zinc-blende boron arsenide, boron-site molybdenum (Mo_B), q = +1, 2 unpaired spins by PBEsol (partly with r2SCAN force constants) + T-matrix (remark: not checked against measurements; leaves out scattering by the defect's spin or reorientation; from a small supercell, whose images affect the defect strongly) → resonant frequency of phonon–defect scattering 2.3 THz
3C-silicon carbide, carbon-site iron (Fe_C), neutral charge state, relaxed off-site Fe, interstitial-vacancy-like configuration by HSE06 (partly with r2SCAN force constants) + T-matrix (remark: not checked against measurements; from a small supercell, whose images affect the defect strongly) → resonant frequency of phonon–defect scattering 3.8 THz